First-principles data

CdGe2 (space group R-3m)
functional: PBEsol+D3(BJ)
calculated band gap: 0.00 eV

Ca2CdZn2Te5 (space group I-4m2)
functional: hybrid DFT (HSE06)
calculated band gap: 2.08 eV

GaNbO4 (space group I-4)
functional: GW (G0W0 from HSE06)
calculated band gap: 7.57 eV

Tl2ZrBr5I (space group I4mm), with the lattice vectors of Cs2ZrBr5I
functional: DFT (PBEsol)
calculated band gap: 1.99 eV

Zn4SSe2Te (space group C2/m)
functional: HISS
calculated band gap: 0.00 eV

ZrTaN (space group P4/nmm)
functional: mBEEF
calculated band gap: 0.00 eV

ScRh3C (space group Pm-3m)
functional: DFT (PBEsol)
calculated band gap: 0.00 eV

LuTaS4 (space group C2/c), +1.5% [001] uniaxial strain, lateral dimensions fixed
functional: hybrid DFT (HSE06)
calculated band gap: 1.26 eV